## Ga6As2PSb3 (space group P31m)
PBE results
density of states within about 0.4 eV of the Fermi level: 0.061 states/eV per atom

## Mo₃SnS₈ (space group Pmm2, #25)
rev-vdW-DF2 results
density of states within about 0.4 eV of the Fermi level: 0.222 states/eV per atom

## Hf3Zr5N8 (space group P-6m2)
PW91 results
density of states within about 0.4 eV of the Fermi level: 0.258 states/eV per atom

## HfMoSi₄ (space group Cmme, #67)
PBEsol results
remark: doubtful
density of states within about 0.4 eV of the Fermi level: 0.298 states/eV per atom

## Pt3Pd5Si8 (space group Pm), +2.4% shear strain between [001] and [010]
PBEsol results
density of states within about 0.4 eV of the Fermi level: 0.255 states/eV per atom
energy relative to the unstrained cell: 2.311 meV/atom
shear stress: 2.110 GPa

## Au3Cu5Sb8 (space group P-3m1)
PBEsol results
density of states within about 0.4 eV of the Fermi level: 0.425 states/eV per atom

## TiVO₄ (space group P2₁/c, #14), -1.5% biaxial strain in the (001) plane, other dimensions held
r2SCAN results
density of states within about 0.4 eV of the Fermi level: 0.222 states/eV per atom
spin polarisation near the Fermi level: 99.73 %
largest spin moment on one atom: 0.990 μB
energy relative to the unstrained cell: 8.892 meV/atom
mean in-plane stress, positive in tension: -9.057 GPa

## ordered Zr₀.₁₂₅Ti₀.₈₇₅Si (space group Pmmm, #47)
LAK results
density of states within about 0.4 eV of the Fermi level: 0.511 states/eV per atom

## cubic PdS₂
r2SCAN results
density of states within about 0.4 eV of the Fermi level: 0.549 states/eV per atom

## HfNbC₂ (space group Fd3̄m, #227)
r2SCAN results
density of states within about 0.4 eV of the Fermi level: 0.287 states/eV per atom

## Ru₅Pt (space group Pmmn, #59)
r2SCAN results
density of states within about 0.4 eV of the Fermi level: 0.922 states/eV per atom

## Fe2Co3Pt7Cu2 (space group P4mm)
PBEsol results
density of states within about 0.4 eV of the Fermi level: 0.913 states/eV per atom
spin polarisation near the Fermi level: -40.01 %
largest spin moment on one atom: 2.864 μB

## RbNbF3 (space group Pm-3m)
r2SCAN results
remark: doubtful: a missing or small moment may come from starting with too little spin, or none
density of states within about 0.4 eV of the Fermi level: 0.994 states/eV per atom

## Al₃B₅N₈ (space group P3m1, #156)
PBE+D3(BJ) results
density of states within about 0.4 eV of the Fermi level: 0.168 states/eV per atom

## RuCo₂PtSi₈ (space group Pmmm, #47)
LDA results
density of states within about 0.4 eV of the Fermi level: 0.337 states/eV per atom

## YPd3N2I2 (space group Cc), -3% biaxial strain in the (001) plane
vdW-DF-C09 results
density of states within about 0.4 eV of the Fermi level: 0.433 states/eV per atom